| compound | case | method | remark | log10[R(H/Si(110))/R(SiO₂)] at T = 400 °C | log10[R(H/Si(110))/R(SiO₂)] at T = 500 °C | log10[R(H/Si(110))/R(SiO₂)] at T = 600 °C |
|---|---|---|---|---|---|---|
| H-terminated Si(110) (one H per top-layer Si atom) vs. amorphous SiO₂ with 4.1 OH/nm² | initial uptake of Ge2H6 with no inhibitor, 10 Pa precursor partial pressure | transition-state theory on r²SCAN+rVV10 (no better than guessing on published processes) | this method missed its lab check on sticking probabilities; first steps on ideal surfaces, not a film's selectivity; one patch of a glass that a learned potential made; the slab has a lower form; this approach missed its lab check on selectivity; uptake on H-terminated Si(110) is rough | -6.8 | -5.8 | -5.0 |